{"compound": "hydrogen-passivated Si0.5Ge0.5(100)-(2×1) surface with a single H on every dimer atom", "system": "reaction Si-H* + SiCl4 → Si-Cl* + SiHCl3, in-plane cell area 1.22 nm²", "method": "r²SCAN+rVV10", "remark": "one random arrangement of the alloy", "Si-Cl distance at the transition state (a bond that the reaction forms) [Å]": 2.36, "Si-H distance at the transition state (a bond that the reaction forms) [Å]": 1.59, "Si-H distance at the transition state (a bond that the reaction breaks) [Å]": 1.83, "lower bound on the transition state's imaginary frequency [cm-1]": 108}